RuAl (Pm-3m), kink in the step along [1-11] on the (110) surface, unreconstructed, from the vicinal (10 7 -2) surface with kinks 12.0 Å apart and terraces 8.9 Å wide, the sort of kink that has 0.5 fewer Al atoms than the crystal and its terraces would have
functional: DFT-PBEsol
remark: not checked against measurements; not converged with the slab's thickness or the k-mesh; negative in at least one functional, perhaps from numerical error or the kinks' interaction; may include a rearrangement that the flat terrace's cell can't make; depends on the convention for the step's length, here its perpendicular projection
formation energy of a kink at the midpoint of the elemental chemical-potential limits: 876 meV